Simulation summary

NaScAs2O7 [C2, no. 5] by r²SCAN => energy of formation -2.13 eV per atom
Cd2Zn3Se5 [R3m, no. 160] by MACE-MPA-0 (machine-learned potential) => energy of formation -0.67 eV per atom